First-principles data

At the r2SCAN+D4 level, graphite (carbon) [P6_3/mmc] shows an energy of formation of 0.0 eV/atom. In experiments on C (diamond, Fd-3m), the formation enthalpy is 1.897 kJ/mol (298 K, relative to graphite).
At the r2SCAN meta-GGA level, sodium metaaluminate [Pna2_1] shows a hole self-trapping energy of 0.76 eV and a depth of the self-trapped hole's level of 1.96 eV.
At the vdW-DF-cx level, LiCdAlF6 [P6322] shows a volume of 12 Å³/atom.
According to r2SCAN meta-GGA, boron monophosphide [P4_2/mnm] has a density of 2.82 g/cm³, an energy above competing phases of 151 meV/atom and a cohesive energy of 5.12 eV/atom. Measurements on BP (F-43m) find a cohesive energy of 229 kcal/mol (four-coordinate structure). Measurements on BP (cubic, F-43m) find a density of 2.97 g/cm³.
At the HSE06, as a correction to r2SCAN+rVV10 level, the (01-12) surface of BiInF6 [R-3] shows an ionisation energy by HSE06 of 8.41 eV and an electron affinity by HSE06 at the most stable face of 2.66 eV.
At the DD-r2SCANH with spin-orbit coupling level, defect chalcopyrite cadmium gallium sulfide [I-4] shows a theoretical band gap of 3.9 eV. In the lab, it shows a band gap of 3.44 eV (defect chalcopyrite, 298 K).
At the r2SCAN meta-GGA level, potassium triniobate [Cmmm] shows a density of 3.38 g/cm³, an energy above competing phases of 98 meV/atom and a cohesive energy of 6.33 eV/atom.
According to r2SCAN meta-GGA, NiWN2 [P6_3/mmc] has a shear modulus of 161 GPa and a Young's modulus of 408 GPa.
At the HSE06 hybrid DFT level, La2Mn3O9 [C2/m] shows a theoretical band gap of 1.8 eV.
At the r2SCAN meta-GGA level, a K4Bi2S(20-1) slab [C2/m] (remark: on (20−1), C next to K, O to Bi and K) shows a barrier to splitting gaseous CO2 in r2SCAN of 0.55 eV, a barrier to splitting adsorbed CO2 in r2SCAN of 1.91 eV, a transition-state energy for splitting CO2 in r2SCAN of 0.55 eV and an energy of CO2's fragments side by side in r2SCAN of 0.44 eV.
At the HSE06 hybrid DFT level, SrBi4S7 [Cm] shows a theoretical band gap of 1.6 eV.
According to the study of a defect (r2SCAN, against HSE06's band edges), a Cu_i center in Bi2BeTa2O9 [Cc] has a defect's formation energy in mid-gap, under the growth that favours it of 1.48 eV and a mid-gap cost of interstitial Cu from its element of 1.48 eV.
At the r2SCAN meta-GGA level, HfCu2As2 [P-3m1] shows a volume of 17 Å³/atom.
According to HSE06 hybrid DFT, Li3Ba5Ag2Te5F5 [P2/c] has a volume of 25 Å³/atom.
According to r2SCAN meta-GGA, Nb3WOs [R-3m] has a shear modulus of 110 GPa and a Young's modulus of 288 GPa.
According to r2SCAN meta-GGA, Tm2TiO5 [Pnma] has an energy of formation of -3.8 eV/atom.
At the r2SCAN meta-GGA level, a V_Tl[0] center in TlScZr2Se6 [P-31m] shows a change of the net moment by a vacancy of 0.00 μB.
According to r2SCAN+rVV10, BaCdThTe4 [Ama2] has a volume of 37 Å³/atom.
According to r2SCAN meta-GGA, hexagonal Laves phase FeBe2 has a density of 4.74 g/cm³, an energy above competing phases of -89 meV/atom, a cohesive energy of 4.32 eV/atom and a states at Fermi level of 0.27 per eV per atom. In the lab, it shows a density of 4.632 g/cm³ (X-ray density).
According to r2SCAN meta-GGA, a cubic antiperovskite Ni3GaN(100) slab (remark: on the NiGa side of (100), C next to Ni, O to Ga and Ni) has an energy of CO2's fragments side by side in r2SCAN of -0.40 eV.
At the r2SCAN meta-GGA level, a TlV8Se14S2(001) slab [Pm] (same orientation, cut at a different position) shows a surface energy of 0.1 J/m2.
According to HSE06 hybrid DFT, KZnP [P63/mmc] has a theoretical band gap of 1.7 eV.
At the r2SCAN meta-GGA level, a SrAu2SnSe4(011) slab [C222_1] shows a surface energy of 0.2 J/m2.
According to r2SCAN+rVV10, CsInF3 [Fm-3m] has a hole self-trapping energy of 1.22 eV and a depth of the self-trapped hole's level of 2.50 eV.